First-principles data

Crystal, Symmetry, Case, experiment, Method, Remark, Result
CaBi, P4/mmm, "neutral C interstitial, 32-atom cell", -, SG4, doubtful, DOS near EF (about ±0.4 eV) 0.401 states/eV per atom
Ta6CrRu, #139, "Mn at the Ru position (Mn_{Ru}), 1 in 4", -, DFT (r2SCAN), -, substitution energy E_sub 1.3 eV
(110) RhPtNiGa surface, #216, 6.3 Å film, -, DFT (PBEsol), -, workfunction 5.1 eV
(100) AuAg2In surface, #139, 6.1 Å film, -, hybrid DFT (HSE06), -, DOS near EF (about ±0.2 eV) 0.272 states/eV per atom
(110) NbV4Fe5 surface, #123, 7.9 Å film, -, DFT (PBEsol), -, average nearest-neighbor distance 2.348 Å; z_max − z_min of the slab's atomic positions 6.163 Å; closest atom–atom distance 2.210 Å
HfTiInAl, #99, "neutral In monovacancy (V_{In}), 32-atom cell", -, hybrid DFT (HSE06), -, DOS near EF (about ±0.4 eV) 0.566 states/eV per atom
CsCaMnCl6, #5, -, -, LDA+U, -, largest local magnetic moment (spin contribution) 3.935 μB
HfSeTe, -, "neutral Hf vacancy (next to 3 Se and 3 Te) in a sheet, 27-atom cell", -, hybrid DFT (HSE06), -, calculated largest energy gap near the Fermi level 0.802 eV
In8MgSe7, Cm, close pair, -, hybrid DFT (HSE06), -, calculated largest energy gap near the Fermi level 0.254 eV; calculated energy gap between occupied and unoccupied states 0.000 eV
Mn6N, #12, "neutral interstitial C atom (C_{i}), 28-atom cell", -, DFT (r2SCAN), -, DOS near EF (about ±0.4 eV) 1.102 states/eV per atom
Sc4GaC2Sb, #187, -, -, DFT (r2SCAN), -, heat of formation -0.8 eV per atom
WRuNi2, P4/mmm, -, -, DFT (r2SCAN), -, bulk modulus 288 GPa
stannite Cu2ZnGeS4, I-42m, "Cr substituting for Zn, 1 in 5", "undoped Cu2ZnGeS4 (stannite, I-42m): band gap = 2.25 eV (300 K, direct)", hybrid DFT (HSE06), -, calculated largest energy gap near the Fermi level 1.551 eV; calculated energy gap between occupied and unoccupied states 1.551 eV; M_tot per cell 4 μB; largest local magnetic moment (spin contribution) 3.488 μB
(001) A15 Fe surface, -, 11.6 Å film, -, DFT (PBEsol), -, DOS near EF (about ±0.2 eV) 1.165 states/eV per atom; degree of spin polarisation around EF 20.16 %; largest local magnetic moment (spin contribution) 2.895 μB
MgScPt, P31m, "Au substituting for Pt (next to 6 Mg and 3 Sc), 1 in 18", -, MS0, doubtful: it includes the strain energy of another functional's geometry, substitution energy E_sub 0.7 eV
CoPtNi2, P4mm, "(110) surface, 7.4 Å film", -, hybrid DFT (HSE06), -, calculated bandgap energy 0.0 eV
LaZnPS, #166, "neutral Zn monovacancy (V_{Zn}), 32-atom cell", -, LC-ωPBE, -, calculated energy gap between occupied and unoccupied states 3.678 eV
Sc4ZrCu, #123, "neutral Sc monovacancy (V_{Sc}) (12-fold site), 24-atom cell", -, DFT (r2SCAN), -, average nearest-neighbor outward relaxation at the defect site 0.025 Å; max. displacement of host atoms 0.071 Å
PbSnSe2, #10, "S at the Se position (S_{Se}) (site 4 of 4), 1 in 16", -, DFT (r2SCAN), doubtful: it includes the strain energy of another functional's geometry, substitution energy E_sub 0.0 eV
Ti5Nb2Au, #139, -, -, hybrid DFT (HSE06), -, DOS near EF (about ±0.4 eV) 0.994 states/eV per atom
NbAuAl, P-6m2, "(11-20) surface, 6.6 Å film", -, r2SCAN+D3(BJ)+SOC, -, DOS near EF (about ±0.2 eV) 0.748 states/eV per atom
YSc2Al6, P6/mmm, "(10-10) surface, 6.7 Å film", -, DFT (PBEsol), -, surface energy per unit area 1.4 J/m2
(11-20) Pt2AgB surface, #160, 6.0 Å film, -, DFT (r2SCAN), -, surface energy per unit area 1.3 J/m2
BaLaSr2Zn, Cmcm, -, -, vdW-DF3-opt1, doubtful: it includes the strain energy of another functional's geometry, alloy formation enthalpy from the I4/mmm parent compounds Ba2Sr2Zn and La2Sr2Zn 35.68 meV atom⁻¹
VPt2Pd6, #69, -, -, DFT (r2SCAN), -, DOS near EF (about ±0.4 eV) 1.009 states/eV per atom
(100) Zr2RuGe2 surface, #127, 12.9 Å film, -, DFT (PBEsol), -, DOS near EF (about ±0.2 eV) 0.634 states/eV per atom
AgCuZn2, R-3m, "(11-20) surface, 6.9 Å film", -, vdW-DF-C09, doubtful: it includes the strain energy of another functional's geometry, surface energy per unit area 1.8 J/m2
In2AlAs2Sb, Cm, -, -, SG4, -, heat of formation -0.1 eV per atom
CsC2N2I3, #59, "O at the N position (O_{N}), 1 in 8", -, DFT (PBEsol), -, substitution energy E_sub -1.5 eV
Rb2PdH2, #139, -, -, hybrid DFT (HSE06), -, calculated bandgap energy 1.7 eV
Rb2HgO2, #139, -, -, r2SCAN+D4, -, heat of formation -1.2 eV per atom
ZrCu5, #191, "Ta at the Zr position (Ta_{Zr}), 1 in 6", -, DFT (PBEsol), -, substitution energy E_sub 1.8 eV